DFT results

| Crystal | Space group | Method | Remark | Result |
|---|---|---|---|---|
| MoSe2, doped with 10^20.7 cm⁻³ Ta, grown at 1100 °C with anion share 0.55 | - | VASP (PBEsol with hybrid band edges) | an upper limit | log10 of the number of compensating elementary charges per cm³ 12 |
| LaNiSb | P63/mmc, #194 | r2SCAN | - | net spin moment 0.0 μB per atom |
| HfSeS(100) surface | I4/m, #87 | r²SCAN+rVV10 | - | ionisation energy 6.5 eV |
| CN-functionalized Ge(111) surface strained by +0.7% | - | HSE06 | - | ionization energy 9.02 eV; electron affinity χ_s 8.47 eV |
| four-coordinate vacancy with Ti and Y neighbors in HfO2 (Δμ(O) = −4.15 eV) | - | VASP (PBEsol, Makov-Payne) | Fermi level 2 eV below the conduction edge | defect formation energy (DFE) 1.90 eV |
| Cs3KF4 | Pm-3m, #221 | r2SCAN | - | net spin moment 0.0 μB per atom |
| CsCl-type thorium monoarsenide(110) surface | - | PBE | - | E_vac − E_F 3.2 eV |
| 15% WS2-alloyed MoS2:P (N_P = 10^17.85 cm⁻³, T_growth = 650 °C, anion share = 0.67) | - | VASP (PBEsol with hybrid band edges) | in holes, at the solubility limit | log₁₀ of the upper limit on doping in cm⁻³ 15.81 |